Computed values

1. amorphous InGaZnO4 of low density (5.24 g/cm³), In atom (neighbours O at 2.11, 2.15, 2.33 and 2.34 Å; nearest metal Ga at 2.95 Å; 1.94 Å from the defect) with the most spin in its sphere at an O vacancy (charge +1; the missing O was bonded to 1 In, 1 Ga and 2 Zn; nearest metals In at 1.9 Å, Zn at 2.3 Å, Zn at 2.4 Å, Ga at 2.7 Å and Zn at 3.6 Å): HSE06 on r2SCAN geometries (remark: a learned potential made the glass; this form is never the stable one in HSE06) local s spin magnetization inside the PAW sphere 0.207 electrons, p-electron spin moment of the atom within its PAW sphere 0.079 electrons, d-orbital spin population in the atom's PAW sphere 0.001 electrons